1. undercoordinated C site (three Si neighbors, one dangling bond) to which F has been added near the boundary between SiO₂ and 4H-SiC(112̄0), 0.9 Å from interface 1, 4H-SiC side: HISS (remark: one site in one model; the site was built around H, so may be tight; a lower structure may be missing; not checked against measurements) binding energy (positive if bound) relative to a free F atom (charge 0 before and after) 3.61 eV, binding energy (positive if bound) relative to a free F atom (Fermi level at the VBM of 4H-SiC) 3.61 eV, binding energy (positive if bound) relative to a free F atom (Fermi level at mid-gap of 4H-SiC) 3.61 eV, binding energy (positive if bound) relative to a free F atom (Fermi level at the CBM of 4H-SiC) 2.27 eV
2. HF adsorbate on non-crystalline Al₂O₃ with an areal density of 7.2 OH groups per nm², adsorbed as the whole molecule, 0.90 per square nanometre: rev-vdW-DF2//r2SCAN+rVV10 (remark: not checked against measurements; one small patch, and a learned potential made the glass; the surface is metastable, as it has a lower form; at best metastable, as a reacted form is lower in r2SCAN+rVV10) adsorption energy (negative if bound) -0.89 eV
3. gas-phase reaction In(OtBu)3 + H2O → In(OH)(OtBu)2 + tBuOH: transition-state theory on ωB97M-V//PBE0-D3(BJ) (remark: not checked against measurements; the saddle lies below the separated products; the reactants first form a complex; the barrier from the reactants' complex may be much higher) log10 of the rate per molecule in s⁻¹ under 100 Pa of the co-reactant (400 °C) 6.5
4. Si–O bond-breaking reaction of Si(OH)₃-OZr(OH)₃ (a molecular model of zirconium silicate) with HF and H₃O⁺ acting together in water, explicit solvation by 3 extra waters, 1 molar etchant in preassociated form, associative channel: LC-ωPBE-D3(BJ)/SMD//B3LYP-D4 (remark: this method missed its lab check; includes the metal's uptake of water; the metal may hold too few waters; forms with a further bridge, which can be much lower, were left out) Gibbs energy of the product complex relative to the separated reactants (25 °C) -61.5 kJ/mol
5. ScAl₇N₈ in Cm, Taᵢ defect, atomically ordered alloy: DD-RSH-CAM (remark: a lower state may be missing; this method missed its lab check on levels) zero phonon line (hole capture at charge +2) 3.32 eV, relaxation energy (hole capture at charge +2) 0.73 eV, mean phonon energy (hole capture at charge +2) 80 meV, lower bound on the Huang Rhys factor (hole capture at charge +2) 9.2, classical barrier to nonradiative capture (hole capture at charge +2) 2.29 eV, emission peak if radiative (hole capture at charge +2) 2.59 eV
6. dissociation of BH₂OC(CF₃)(CHC(CF₃)(O))* into hfac* and BH₂* on the Ir(211) surface, hfac: hexafluoroacetylacetonate: r2SCAN+rVV10//rev-vdW-DF2 (remark: not checked against measurements; a bond is so stretched that an adsorbate may be little more than its pieces) reaction energy (each species adsorbed separately) -0.36 eV
7. elementary step CHC* → C2* + H* on F-covered Ru(0001) with 11.8 preadsorbed F atoms per nm², surface cell area 1.02 nm²: harmonic transition-state theory on rev-vdW-DF2 (remark: this method missed its lab check on clean surfaces' barriers; the layer rearranges into a higher form than its reference, and a lower one may exist) log10 of the forward rate constant in s⁻¹ (200 °C) -5.8, log10 of the forward rate constant in s⁻¹ (300 °C) -2.5, log10 of the forward rate constant in s⁻¹ (400 °C) -0.2, log10 of the backward rate constant in s⁻¹ (300 °C, per site at unit coverages) 10.3
8. Si(100)-(2×1), with one H on each dimer atom, reaction SiH3Me → SiH2Me* + H* (opening one of the surface's Si-Si bonds; SiH3Me = methylsilane), 1.18 nm² cell: ωB97M-V//r2SCAN+rVV10 (remark: r2SCAN+rVV10 missed its lab check on barriers) activation barrier (from the adsorbed state) 2.37 eV, transition-state energy (relative to the separated reactants) 2.04 eV